r2SCAN meta-GGA predicts that Sc3Rh4Ga [R-3m, rhombohedral] has an electrons per atom (filled shells, Sc 3d) of 1.8, a band centre from the Fermi level (filled shells, Sc 3d) of -2.86 eV, an electrons per atom (filled shells, Rh 4d) of 8.4, a band centre from the Fermi level (filled shells, Rh 4d) of -2.97 eV, an electrons per atom (filled shells, Ga 4s) of 1.2 and a band centre from the Fermi level (filled shells, Ga 4s) of -7.30 eV.